| formula | symmetry | case | method | result |
|---|---|---|---|---|
| AsBiO6Pb | P312 | - | r²SCAN | lattice parameter along the a axis 5.282 Å; c-axis lattice parameter 5.375 Å; D_calc 7.507 g/cc; nearest-neighbor distance averaged over all atoms 1.964 Å; avg. distance from Pb to its 6 NNs 2.562 Å |
| monazite-type O4SeSr | - | Ba-on-Sr substitution, 1-in-4 replacement | HSE06 | lattice parameter along the a axis 7.003 Å; length of lattice vector b 7.473 Å; c-axis lattice parameter 8.786 Å; avg. dopant–NN distance (9 neighbors) 2.804 Å; lattice volume change on a per-atom basis 3.572 % |
| Cd2HgS2Se | Cmc21 | - | HSE06 | lattice parameter along the a axis 12.70 Å; length of lattice vector b 7.330 Å; c-axis lattice parameter 6.902 Å; D_calc 5.878 g/cc; nearest-neighbor distance averaged over all atoms 2.571 Å; shortest interatomic distance 2.550 Å |
| S8Sn3Ti | C2/m | - | r²SCAN+rVV10 | lattice parameter along the a axis 24.37 Å; length of lattice vector b 3.599 Å; c-axis lattice parameter 6.296 Å |